Simulation summary

1. InGaAlAs3 (Cm): B1WC calculated band gap 1.34 eV
2. ordered In0.5Al0.5N (R3m), -1.5% biaxial strain in the (10-10) plane: B3PW91 calculated band gap 2.35 eV [experiment: In0.5Al0.5N (alloy, wurtzite, P63mc): optical gap 2.56 eV (film, sputtered on sapphire, degenerate n-type 10^20-10^21 cm-3, Burstein-Moss shifted)]
3. Hf3ZrC2N2 (P4mm), on the lattice of Hf3TiC2N2: SCAN calculated band gap 0.00 eV
4. SrZnCu2As2 (P-3m1): HSE06 calculated band gap 0.00 eV